First-principles data

At the LDA level, the Ti₃FeN(110) surface (Cmcm) (t_film = 11.4 Å) shows a work function of 3.05 eV.
At the r2SCAN+rVV10 level, the SrMgSn(100) surface (Pnma) (t_film = 4.0 Å) shows a work function of 3.22 eV.
According to PBEsol, the Mg₂Zn₃Ga₄(110) surface (Fmmm) (t_film = 8.8 Å) (remark: doubtful: the cells may differ in a second way, such as a distortion that only some of them made, so their differences needn't come from the stated change) has a work function of 4.00 eV.
According to LDA, a nanosheet of TaMoSe₄ (Pm) (1 ML) (remark: doubtful) has a work function of 5.89 eV.
According to vdW-DF2, the (110) surface of ScPdIn2 (C2/m) (11.2 Å film) has a work function of 4.22 eV.
According to LDA, the Hf₄MoPd(101) surface (P4/mmm) (t_film = 9.4 Å) has a work function of 3.66 eV.
According to MS-B86bl, the AuAg(001) surface (Imma) (t_film = 14.2 Å) has a work function of 4.59 eV.
According to r2SCAN, the body-centered cubic Sr(111) surface (t_film = 5.4 Å) has a work function of 2.27 eV. Experimentally, Sr (fcc, Fm-3m) has a work function of 2.74 eV (photoelectric).
At the r2SCAN level, a thin (112̄0)-oriented layer of LaIrAs₂ (ca. 10 Å thick, in the ordered crystal's own setting) shows a work function of 3.78 eV.
According to r2SCAN+SOC, the (001) surface of Ir2Si (Pnma) (7.6 Å film) has a work function of 5.04 eV.
According to r2SCAN, the (11-20) surface of PtNi2Si4 (R-3m) (5.5 Å film) has a work function of 4.98 eV.
According to HSE06, a thin (110)-oriented layer of LaAgCu (thickness: approx. 8 Å, indexing: ordered cell, substitution: Sc for outermost La) has a work function of 2.98 eV.